Crystal & Space group & Case & Method & Remark & Result \\
\hline
gallium nitride (GaN) & - & pair made of cadmium replacing gallium and a vacancy on the gallium sublattice (Cd$_\text{Ga}$–V$_\text{Ga}$), spin magnetic moments of 2 and 1 μB in charge states +2 and +1, respectively & DFT-r2SCAN & the same atoms are lower as another defect; one charge would lose its carrier to a band & mass-weighted displacement ΔQ between the charge states (+2/+1) 1.83 amu^½ Å; largest displacement of an atom between the charge states (+2/+1) 0.20 Å \\
beta-silicon nitride & - & pair made of germanium replacing silicon and phosphorus replacing silicon (Ge$_\text{Si}$–P$_\text{Si}$), spin magnetic moments of 0 and 1 μB in charge states +1 and 0, respectively & DD-r2SCAN & one charge is never the lowest (negative U) & mass-weighted displacement ΔQ between the charge states (+1/0) 2.48 amu^½ Å; largest displacement of an atom between the charge states (+1/0) 0.23 Å \\
silicon (Si) & - & pair made of a substitutional gold atom and a silicon interstitial (Au$_\text{Si}$–Si$_\text{i}$), spin state with total moment 1 μB for defect charge 0 and 0 μB for defect charge -1, metastable form of the defect at charge 0 & DFT-HSE06 & it has rearranged away from the named sites; one charge is never the lowest (negative U) & mass-weighted displacement ΔQ between the charge states (0/-1) 16.33 amu^½ Å; largest displacement of an atom between the charge states (0/-1) 1.11 Å \\
cubic diamond (carbon) & - & pair made of a substitutional beryllium atom and the vacancy (Be$_\text{C}$–V$_\text{C}$), spin magnetic moments of 1 and 0 μB in charge states +1 and 0, respectively & DFT-HSE06 & - & mass-weighted displacement ΔQ between the charge states (+1/0) 0.57 amu^½ Å; largest displacement of an atom between the charge states (+1/0) 0.11 Å \\
aluminum nitride (AlN) & - & pair made of calcium replacing aluminum and hydrogen in an interstitial position (Ca$_\text{Al}$–H$_\text{i}$), spin state with total moment 0 μB for defect charge 0 and 1 μB for defect charge -1, metastable form of the defect at charge -1 & DFT-HSE06 & one charge is never the lowest (negative U) & mass-weighted displacement ΔQ between the charge states (0/-1) 1.63 amu^½ Å; largest displacement of an atom between the charge states (0/-1) 0.61 Å \\
α-alumina & R$\bar{3}$c, No. 167 & arsenic replacing oxygen (As$_\text{O}$), spin state with total moment 0 μB for defect charge +3 and 1 μB for defect charge +2, metastable form of the defect at charge +2 & DFT-HSE06 & it has rearranged away from the named sites; one charge is never the lowest (negative U) & mass-weighted displacement ΔQ between the charge states (+3/+2) 3.60 amu^½ Å; largest displacement of an atom between the charge states (+3/+2) 0.34 Å \\
ordered Hf$_{0.5}$Zr$_{0.5}$O$_2$ & Pc, No. 7 & titanium replacing hafnium (Ti$_\text{Hf}$), spin magnetic moments of 1 and 2 μB in charge states -1 and -2, respectively & DFT-HSE06 & - & mass-weighted displacement ΔQ between the charge states (-1/-2) 1.41 amu^½ Å; largest displacement of an atom between the charge states (-1/-2) 0.16 Å \\
alpha-quartz SiO2 & P3221 & Ge on Si's site next to interstitial H, net spin 0 μB at charge +1 and 1 μB at charge 0 & DD-r2SCAN & it has rearranged away from the named sites; one charge is never the lowest (negative U) & mass-weighted displacement ΔQ between the charge states (+1/0) 9.07 amu^½ Å; largest displacement of an atom between the charge states (+1/0) 0.93 Å \\
beta-Ga2O3 & C2/m & Re on Ga's site, on the Ga site with 6 O neighbours at a mean 2.00 Å, net spin 0 μB at charge +4 and 1 μB at charge +3, in a metastable form at charge +4 & DD-r2SCAN & - & mass-weighted displacement ΔQ between the charge states (+4/+3) 3.11 amu^½ Å; largest displacement of an atom between the charge states (+4/+3) 0.24 Å \\
4H-SiC & P63mc & C on Si's site next to Mg on Si's site, on the hexagonal site of Si and the quasi-cubic site of Si, net spin 2 μB at charge 0 and 1 μB at charge -1, in a metastable form at charge -1 & DD-r2SCAN & the spin is unsure & mass-weighted displacement ΔQ between the charge states (0/-1) 0.79 amu^½ Å; largest displacement of an atom between the charge states (0/-1) 0.07 Å \\
HfO2 & Pca21 & Si on Hf's site, net spin 1 μB at charge +1 and 0 μB at charge 0 & HISS & - & mass-weighted displacement ΔQ between the charge states (+1/0) 4.51 amu^½ Å; largest displacement of an atom between the charge states (+1/0) 0.38 Å \\
A-lanthanum oxide & - & tin replacing lanthanum (Sn$_\text{La}$), spin state with total moment 0 μB for defect charge +1 and 1 μB for defect charge 0, metastable form of the defect at charge +1 & DD-r2SCAN & one charge is never the lowest (negative U) & mass-weighted displacement ΔQ between the charge states (+1/0) 3.64 amu^½ Å; largest displacement of an atom between the charge states (+1/0) 0.20 Å \\
baddeleyite (zirconia) & - & strontium replacing zirconium (Sr$_\text{Zr}$), spin magnetic moments of 1 and 0 μB in charge states -1 and -2, respectively & DD-r2SCAN & one charge is never the lowest (negative U) & mass-weighted displacement ΔQ between the charge states (-1/-2) 2.93 amu^½ Å; largest displacement of an atom between the charge states (-1/-2) 0.29 Å \\
gallium arsenide (GaAs) & - & pair made of boron replacing gallium and a vacancy on the arsenic sublattice (B$_\text{Ga}$–V$_\text{As}$), spin state with total moment 0 μB for defect charge +1 and 1 μB for defect charge 0, metastable form of the defect at charge 0 & DFT-r2SCAN & - & mass-weighted displacement ΔQ between the charge states (+1/0) 1.51 amu^½ Å; largest displacement of an atom between the charge states (+1/0) 0.17 Å \\